Formula, Space group, Case, Theory, Transverse sound velocity vt of the polycrystalline aggregate [km/s], ΘD (elastic) [K]
trigonal scandium niobium nitride ScNbN2, No. 164, -, PET-OMAD-S (machine-learned potential), 4.803, 720.0
trigonal strontium rhodium oxide SrRh2O6, No. 162, -, PBEsol, 2.637, 370.5
monoclinic potassium mercury selenide KHgSe, No. 12, -, PBEsol, 1.251, 134.4
tetragonal Fe2WCSn, No. 123, at the lattice parameters of Fe2CrCSn, PBEsol, 3.367, 498.7